At the transition-state theory on r²SCAN+rVV10 level, tricarbonyl(trimethylenemethane)ruthenium adsorbed on a full inhibitor layer of acetic acid (bound by AcOH + OH* → C2H3O2* + H2O; 6.7 per nm²), less one molecule per cell, on a-HfO2 with a surface OH coverage of 6.7 per nm² (1.19 nm² cell, gas at 10 Pa) (remark: not checked against measurements; one patch of a glass that a learned potential made; with estimated vibrations) shows a log10(θ) at adsorption-desorption equilibrium for the intact molecule, 250 °C, reactions ignored of -9.5. At the transition-state theory on rev-vdW-DF2//r²SCAN+rVV10 level, H2 adsorbed on amorphous Si3N4 with 4.3 NH2 and 4.3 NH per nm², carrying the product of N-H* + Ru(C6H6)(chd) → N-Ru(C6H6)(chd·H)* (1.16 nm² cell, gas at 10 Pa) (remark: not checked against measurements; one patch of a glass that a learned potential made; the precursor's own reaction is doubtful; the slab has a lower form) shows a log10(θ) at adsorption-desorption equilibrium for the intact molecule, 250 °C, reactions ignored of -7.3. According to transition-state theory on rev-vdW-DF2//r²SCAN+rVV10, MoO2Cl2 adsorbed on a full inhibitor layer of trimethoxy(phenyl)silane (bound by SiPh(OMe)3 → SiC9H13O3* + ½ H2; 1.3 per nm²), less one molecule per cell, on bare Mo(110) surface (1.54 nm² cell, gas at 10 Pa) (remark: not checked against measurements; with estimated vibrations) has a log10(θ) at adsorption-desorption equilibrium for the intact molecule, 400 °C, reactions ignored of 0.0. According to transition-state theory on rev-vdW-DF2//r²SCAN+rVV10, aniline adsorbed on alpha-cristobalite SiO2(101) with 4.9 surface NH2 sites/nm² (1.63 nm² cell, gas at 10 Pa) (remark: not checked against measurements; the slab has a lower form; the surface is metastable, as it has a lower form) has a log10(θ) at adsorption-desorption equilibrium for the intact molecule, 250 °C, reactions ignored of -7.4. At the transition-state theory on ωB97M-V//r²SCAN+rVV10 level, Mo(CO)6 adsorbed on a full inhibitor layer of ethanol (bound by EtOH + OH* → C2H5O* + H2O; 5.4 per nm²), less one molecule per cell, on a-Al2O3 with a surface OH coverage of 7.2 per nm² (1.11 nm² cell, gas at 10 Pa) (remark: not checked against measurements; one patch of a glass that a learned potential made; the slab has a lower form; with estimated vibrations) shows a log10(θ) at adsorption-desorption equilibrium for the intact molecule, 250 °C, reactions ignored of -6.4. At the transition-state theory on rev-vdW-DF2//r²SCAN+rVV10 level, bis(ethylcyclopentadienyl)ruthenium adsorbed on a full inhibitor layer of acetic acid (bound by AcOH + OH* → C2H3O2* + H2O; 4.5 per nm²), less one molecule per cell, on hydroxylated monoclinic ZrO2 (-111) surface with a bridging OH density of 4.5 nm⁻² (1.33 nm² cell, gas at 10 Pa) (remark: not checked against measurements; with estimated vibrations) shows a log10(θ) at adsorption-desorption equilibrium for the intact molecule, 250 °C, reactions ignored of -6.5. At the transition-state theory on r²SCAN+rVV10 level, tricarbonyl(cycloheptatriene)molybdenum adsorbed on bare Ru(0001) surface (1.01 nm² cell, gas at 10 Pa) (remark: the adsorbed molecule has a nearly broken bond) shows a log10(θ) at adsorption-desorption equilibrium for the intact molecule, 250 °C, reactions ignored of 0.0. At the transition-state theory on rev-vdW-DF2//r²SCAN+rVV10 level, (cyclopentadienyl)tris(dimethylamido)hafnium adsorbed on a full inhibitor layer of pyridine (bound by pyridine → C5H4N* + ½ H2; 4.7 per nm²) on bare W(110) surface (1.48 nm² cell, gas at 10 Pa) (remark: not checked against measurements; with estimated vibrations) shows a log10(θ) at adsorption-desorption equilibrium for the intact molecule, 250 °C, reactions ignored of -10.4. According to transition-state theory on optB88-vdW//r²SCAN+rVV10, HfCl4 adsorbed on a full inhibitor layer of butyl(dimethylamino)dimethylsilane (bound by SiMe2(nBu)(NMe2) → SiC8H20N* + ½ H2; 1.3 per nm²), less one molecule per cell, on bare Cu(111) (1.48 nm² cell, gas at 10 Pa) (remark: not checked against measurements; with estimated vibrations) has a log10(θ) at adsorption-desorption equilibrium for the intact molecule, 250 °C, reactions ignored of -2.0. According to transition-state theory on r²SCAN+rVV10, MoOF4 adsorbed on a full inhibitor layer of acetic acid (bound by AcOH → C2H3O2* + ½ H2; 5.6 per nm²) on bare TiN(100) (1.78 nm² cell, gas at 10 Pa) (remark: not checked against measurements; each molecule is taken to wait as the bound ion; its electronic state is in doubt; the adsorbed precursor is ionized, so this holds only at about one per cell; with estimated vibrations) has a log10(θ) at adsorption-desorption equilibrium for the intact molecule, 400 °C, reactions ignored of -2.5. At the transition-state theory on rev-vdW-DF2//r²SCAN+rVV10 level, tetrakis(ethylmethylamido)hafnium adsorbed on H-terminated Si(100)-(2×1), one H per surface dimer atom (1.18 nm² cell, gas at 10 Pa) (remark: not checked against measurements) shows a log10(θ) at adsorption-desorption equilibrium for the intact molecule, 250 °C, reactions ignored of -9.2. According to transition-state theory on HSE06-D3(BJ)//r²SCAN+rVV10, MoCl5 adsorbed on a full inhibitor layer of acetylacetone (enol) (bound by Hacac + OH* → C5H7O2* + H2O; 2.0 per nm²) on a-TiO2 with a surface OH coverage of 4.1 per nm² (1.46 nm² cell, gas at 10 Pa) (remark: not checked against measurements; one patch of a glass that a learned potential made; with estimated vibrations) has a log10(θ) at adsorption-desorption equilibrium for the intact molecule, 400 °C, reactions ignored of -5.0.